DD-RSH-CAM run on orthorhombic Ba(OH)Br (Pnma, #62), N atom occupying an O lattice site finished: ε(3+/2+) − E_v = 0.73 eV, E_c − ε(3+/2+) = 6.81 eV, ε(2+/+) − E_v = 2.73 eV, E_c − ε(2+/+) = 4.81 eV, ε(+/0) − E_v = 3.63 eV, E_c − ε(+/0) = 3.91 eV
hybrid DFT (HSE06) run on monoclinic Ag2Ga2TeSe3 (C2, #5), Si atom occupying a Ga lattice site finished: ε(+/0) − E_v = 1.35 eV, E_c − ε(+/0) = 0.01 eV
DD-RSH-CAM run on orthorhombic Ba4PtTi2O10 (Cmce, #64), Ba-site vacancy, at (0, 0.23, 0.1), Wyckoff 8f finished: ε(0/−) − E_v = 1.00 eV, E_c − ε(0/−) = 4.16 eV, ε(−/2−) − E_v = 1.48 eV, E_c − ε(−/2−) = 3.68 eV
hybrid DFT (HSE06) run on cubic Bi3Ga5O12 (Ia-3d, #230), Sn atom occupying a Bi lattice site finished: ε(+/−) − E_v = 2.34 eV, E_c − ε(+/−) = 2.07 eV
DFT (r2SCAN) run on β-Si3N4 (P63/m, #176), H in an interstitial position paired with an O atom occupying a N lattice site (remark: the host may rearrange around O_N–H_i(-4); some electrons of O_N–H_i(-4) may be the host's own; O_N–H_i(-4) may not be converged) finished: ε(2−/4−) − E_v = 4.79 eV
DD-RSH-CAM run on tetragonal InAsS4 (I-4, #82), Mo atom occupying an As lattice site finished: ε(+/0) − E_v = 1.42 eV, E_c − ε(+/0) = 2.15 eV, ε(0/−) − E_v = 2.54 eV, E_c − ε(0/−) = 1.03 eV
r2SCAN with HSE06 band edges run on rhombohedral Sr6ScAl(BO3)6 (R-3, #148), B-site vacancy finished: ε(2+/+) − E_v = 0.81 eV, E_c − ε(2+/+) = 6.09 eV, ε(+/0) − E_v = 2.16 eV, E_c − ε(+/0) = 4.73 eV, ε(0/−) − E_v = 2.28 eV, E_c − ε(0/−) = 4.61 eV
hybrid DFT (HSE06) run on monoclinic Sr3Ga2P4 (C2/c, #15), P-site vacancy, at (0.16, 0.08, 0.58), Wyckoff 8f (remark: further charges may be stable) finished: ε(3+/2+) − E_v = 0.15 eV, E_c − ε(3+/2+) = 1.62 eV, ε(2+/+) − E_v = 0.22 eV, E_c − ε(2+/+) = 1.55 eV, ε(+/0) − E_v = 0.97 eV, E_c − ε(+/0) = 0.81 eV